baddeleyite (ZrO<sub>2</sub>), N–Sc defect pair (N<sub>O</sub>–Sc<sub>Zr</sub>), charge +4, at a 3-fold site of O, C1 symmetry, local vibrational mode: the highest of 2 by r2SCAN (remark: its lab check passed, but had no case like this; the structure may be metastable in r2SCAN) → harmonic ¹⁴N → ¹⁵N isotope shift for the defect N atom -22.5 cm-1
zinc-blende GaAs in F-43m, B on Ga's site next to a vacancy of As, charge +1, Cs symmetry, local vibrational mode: the 3rd highest of 3 by r2SCAN → harmonic vibrational frequency shift on substituting ¹⁰B for the defect's ¹¹B 16.5 cm-1